Calculated properties

gaseous PtCl(CO), name: carbonylchloroplatinum by ωB97X-D3(BJ) → Hirshfeld charge of the platinum atom 0.33 e, Hirshfeld charge of the chlorine atom -0.34 e, Hirshfeld (stockholder) charge of bound CO 0.00 e, Hirshfeld spin population on the Pt atom 0.93, Hirshfeld spin population on the Cl atom 0.03, Hirshfeld fragment spin population ρ<sub>spin</sub> of the carbonyl ligand 0.04